DFT results

Task: estimate the HSE06-D3(BJ)//r2SCAN+rVV10 result for a neutral Sn atom on Ga's site in clean GaN(10-10) (1.32 nm² cell) (remark: r2SCAN+rVV10 missed its lab check; the reference has a trapped carrier, so it depends on that one's depth).
Answer: energy change on moving the atom from the sixth layer to the top layer -1.78 eV, segregation energy from the sixth atomic layer to the second atomic layer, negative if favourable -0.85 eV, ΔE_seg(L6→L3), negative for favourable segregation -0.33 eV and fourth-layer segregation energy, referenced to the sixth layer, negative if favourable -0.29 eV

Task: estimate the r2SCAN+rVV10 result for a neutral Zn atom on Ga's site in GaN(10-10) surface without adsorbates (1.32 nm² simulation cell) (remark: this method missed its lab check; a carrier lies partly on the slab's underside).
Answer: energy change on moving the atom from the sixth layer to the top layer -1.13 eV, segregation energy from the sixth atomic layer to the second atomic layer, negative if favourable 0.03 eV, ΔE_seg(L6→L3), negative for favourable segregation -0.32 eV and fourth-layer segregation energy, referenced to the sixth layer, negative if favourable -0.06 eV